Al5AsGa3P7 (R3m, no. 160), -1.5% biaxial strain in the (0001) plane
functional: DFT (PBEsol)
cell volume per atom: 20 Å³ per atom

RuPt2PdSi4 (Pm)
functional: DFT (r2SCAN)
cell volume per atom: 15 Å³ per atom

Co-Pt-Pd compound Co2PtPd (P4/mmm, no. 123), spins alternating (100) planes
functional: LDA+SOC
maximum site-projected spin moment: 1.632 μB
magnitude of the largest atomic orbital magnetic moment: 0.105 μB

Ca-Cu-Al compound CaCu2Al (R-3m, no. 166)
functional: DFT (r2SCAN)
incompressibility: 62 GPa

Mo-Cr compound MoCr3 (Cmcm, no. 63)
functional: DFT (r2SCAN)
remark: doubtful: it includes the strain energy of another functional's geometry
enthalpy of formation: 0.3 eV atom⁻¹

GaKS4Si (C2, no. 5)
functional: HSE12s
remark: doubtful: it includes the strain energy of another functional's geometry
energy difference ΔE with respect to the I-4 arrangement having 100% dissimilar-atom pairs: 30.83 meV per atom

ClOSb (P4/nmm, no. 129)
functional: DFT (PBEsol)
volumetric mass density: 5.440 g cm⁻³
average nearest-neighbor distance ⟨d_NN⟩: 2.481 Å
lattice parameter a: 3.748 Å
lattice constant c: 7.526 Å
mean distance between the antimony site and the 4 closest atoms: 2.241 Å
experiment: ClOSb (P21/c): density 4.31 g/cm³

Pb3STe3Zn (R3m, no. 160)
functional: hybrid DFT (HSE06)
incompressibility: 27 GPa

Ag-Au-Pd-In compound AgAu2PdIn2 (P3m1, no. 156)
functional: DFT (r2SCAN)
density of electronic states g(E) within roughly 0.2 eV on either side of the Fermi level: 0.254 states/eV per atom

SSe3V2 (Pmn21, no. 31), -1.5% biaxial strain in the (001) plane
functional: r2SCAN+rVV10
magnetization M: 0.4 μB per atom

zinc molybdenum oxide Zn2MoO4 (C2/c, no. 15), +1.2% uniaxial strain along [010]
functional: DFT (r2SCAN)
cell volume per atom: 13 Å³ per atom

sodium tantalum iodide NaTaI6 (C2/m, no. 12), -2% biaxial strain in the (010) plane
functional: r2SCAN+D3(BJ)
cell volume per atom: 38 Å³ per atom

Co5Cu4Ge2Sb (P3m1, no. 156)
functional: PET-OMat-S (machine-learned potential)
remark: without LO-TO splitting
highest optical phonon frequency at Γ: 252 cm^-1

Mn-Pt-Ni compound MnPtNi2 (P4/mmm, no. 123), at 2.5 GPa
functional: CHGNet 0.3.0 (machine-learned potential)
cell volume per atom: 12 Å³ per atom

Au-In compound AuIn4 (I41/a, no. 88)
functional: PET-OMat-S (machine-learned potential)
enthalpy of formation: -0.1 eV atom⁻¹

half-Heusler MnNiSb (F-43m, no. 216), +0.75% biaxial strain in the (001) plane
functional: DFT (r2SCAN)
calculated bandgap energy: 0.0 eV
experiment: unstrained MnNiSb (C1_b half-Heusler, F-43m): band gap 0 eV (metallic, no gap)